Calculated properties

RPBE ΔSCF on r2SCAN+rVV10 geometries predicts that an As atom (in AsH; bonded to H, and to Si and 2 Ni of the surface) of reacted AsH3 (split into AsH (on Ni and Si) and 2 × H (on Si)) on clean (010)-oriented NiSi surface (Pnma convention, b shorter than a and c) (surface coverage 0.89 nm⁻²) (remark: not checked against measurements; the thin slab distorts; the surface is metastable, as it has a lower form; other products may be lower) has an As 3d5/2 binding energy shift relative to As bonded to 3 H in gas-phase AsH3, with the work function of the adsorbate-free surface added of -3.38 eV.
PBEsol + Boltzmann transport with a constant mean free path gives YPt2Si2 (P4/nmm, #129) (r²SCAN geometry) (remark: the same calculation in r2SCAN missed its lab check) a weak-field ordinary Hall coefficient at 295 K with the magnetic field along the a axis of 0.495 ×10⁻¹⁰ m³/C, an initial slope dρ_H/dB of the ordinary Hall resistivity at 295 K for B ∥ c (negative if electron-like) of 1.48 ×10⁻¹⁰ m³/C and an ordinary RH at 295 K (low-field limit, directional average, negative if electron-like) of 0.823 ×10⁻¹⁰ m³/C.